Computed values

We ran DFT (PBEsol) on the band of the bend of CH bonded to two C (the 3rd highest in wavenumber of 9 such; 2 modes per cell) at the reacting site after the step N-H* + SiPh(OMe)3 → N-SiPh(OMe)2* + MeOH on β-Si3N4(0001) with surface densities of 6.0 nm⁻² for NH2 and 6.0 nm⁻² for NH (slab model with a cell area of 1.5 nm²) (remark: not checked against measurements; the product may have lower forms; rough, from few k-points) and found that its infrared intensity (per cell, summed over both in-plane directions) is 4.3 km/mol.
We ran rev-vdW-DF2 on the band of the bend of OH bonded to Si (mixed with the symmetric Si-O stretch of OH bonded to Si; the 6th highest in wavenumber of 6 such; one mode per cell) at the reacting site before the step Si-O-H* + HfCl4 → Si-O-HfCl3* + HCl (earlier: SiCl4 binds at O-H and loses Cl as HCl, then H2O replaces the grafted group's Cl with OH, releasing HCl (three times)) on SiO2(101) (α-cristobalite, 4.9 single silanols/nm²) (slab model with a cell area of 1.6 nm²) (remark: not checked against measurements) and found that its infrared intensity (per cell, field normal to the surface) is 53 km/mol.
We ran r²SCAN+rVV10 on the band of the bend of OH bonded to Ga and In (mixed with the bend of OH bonded to two Zn; the 3rd highest in wavenumber of 4 such; one mode per cell) at the reacting site after the step O-H* + WF6 → O-WF5* + HF on a-InGaZnO4 (6.9 OH/nm²) (slab model with a cell area of 1.2 nm²) (remark: not checked against measurements; one small patch, and a learned potential made the glass; the product may have lower forms) and found that its infrared intensity (per cell, field normal to the surface) is 0.3 km/mol.
We ran DFT (PBEsol) on the band of the umbrella of GeH3 bonded to Ge (one mode per cell) at the reacting site after the step Ge2H6(g) → Ge2H5* + H* (at two bonded surface atoms (bare Si and bare Si)) on H/Si(110) (H-capped everywhere but the reacting site) (slab model with a cell area of 1.3 nm²) (remark: not checked against measurements; the product may have lower forms; rough, from few k-points) and found that its infrared intensity (per cell, summed over both in-plane directions) is 210 km/mol.
When the band of the antisymmetric C-H stretch of CH3 bonded to Ru (2 modes per cell) at the reacting site after the step Pt(MeCp)Me3 → Pt(MeCp)Me2* + Me* on Ru(0001), with a quarter layer of O in hcp hollows (2×2) (1.0 nm² cell) is calculated with DFT (PBEsol) (remark: not checked against measurements; the product may have lower forms), the infrared intensity (per cell, field normal to the surface) is 0.1 km/mol.
We ran r²SCAN+rVV10 on the band of the antisymmetric deformation of CH3 bonded to Si (mixed with the antisymmetric deformation of CH3 bonded to N; 4 modes per cell) at the reacting site before the step O-H* + O-SiMe2(NMe2)* → (O)2SiMe2* + HNMe2 (earlier: SiMe2(NMe2)2 binds at O-H and loses NMe2 as HNMe2) on hydroxylated α-Al2O3(0001), with 15.3 bridging OH per nm² (1.4 nm² cell) (remark: not checked against measurements) and found that its infrared intensity (per cell, field normal to the surface) is 0.2 km/mol.
When the band of the Ge-P stretch of PH2 bonded to Ge (one mode per cell) at the reacting site after the step PH3(g) → PH2* + H* (at the two atoms of one dimer (bare Ge and bare Ge)) on clean Ge(001)-(2×1) surface (slab model with a cell area of 2.6 nm²) is calculated with rev-vdW-DF2 (remark: not checked against measurements; the product may have lower forms), the infrared intensity (per cell, field normal to the surface) is 1.1 km/mol.
We ran r²SCAN+rVV10 on the band of the antisymmetric Al-N stretch of NH bonded to three Al (one mode per cell) at the reacting site before the step N-H* + MoO2Cl2 → N-MoO2Cl* + HCl on AlN(10-10) slab with a single H adsorbed on every top-layer N and a single NH2 on every top-layer Al (slab model with a cell area of 0.9 nm²) (remark: not checked against measurements; less sure, as it couples to atoms that were held) and found that its infrared intensity (per cell, field normal to the surface) is 0.4 km/mol.
We ran DFT (PBEsol) on the band of the bend of OH bonded to Mo and Zn (mixed with the Mo-O stretch of OH bonded to Mo and Zn; the lower in wavenumber of 2 such; one mode per cell) at the reacting site after the step O-H* + MoO2Cl2 → O-MoO2Cl* + HCl on hydroxylated wurtzite ZnO(0001) (5.6 bridging OH/nm²) (slab model with a cell area of 1.1 nm²) (remark: not checked against measurements; the slab has an unscreened polarization field; the product may have lower forms; rough, from few k-points) and found that its infrared intensity (per cell, summed over both in-plane directions) is 66 km/mol.
We ran DFT (PBEsol) on the band of the symmetric Ru-C stretch of CH bonded to two C and Ru (one mode per cell) at the reacting site after the step RuCp2 → Ru(C5H5)* + C5H5* on pristine Rh(111) slab (slab model with a cell area of 1.0 nm²) (remark: not checked against measurements; the product may have lower forms) and found that its infrared intensity (per cell, field normal to the surface) is 1.8 km/mol.
We ran rev-vdW-DF2 on the band of the umbrella of CH3 bonded to O (one mode per cell) at the reacting site before the step OMe* → H2C=O* + H* (earlier: OMe is adsorbed alone) on pristine Mo(110) slab (slab model with a cell area of 1.1 nm²) (remark: not checked against measurements) and found that its infrared intensity (per cell, field normal to the surface) is 3.4 km/mol.
We ran DFT (PBEsol) on the band of the symmetric W-C stretch of C bonded to O and three W (mixed with the skeletal bend at C bonded to O and three W; one mode per cell) at the reacting site after the step Ru(dmbd)(CO)3 → Ru(dmbd)(CO)2* + CO* (dmbd = 2,3-dimethylbutadiene) on pristine W(110) slab (slab model with a cell area of 1.1 nm²) (remark: not checked against measurements; the product may have lower forms) and found that its infrared intensity (per cell, field normal to the surface) is 0.2 km/mol.